Formula, Symmetry, Case, Method, Remark, ΔE_f relative to the most stable Pt site (Ni-rich limit set by E_f = 0 for a native defect) [eV], ΔE_f relative to the most stable Pt site (Si-rich limit set by E_f = 0 for a native defect) [eV], "Formation energy relative to the most stable Pt site, at the midpoint of the chemical potential range [eV]"
NiSi2, "Fm-3m, cubic", platinum substitutional on silicon, r²SCAN, not checked against measurements; the real crystal may never be dilute in its defects, 0.00, 1.85, 0.73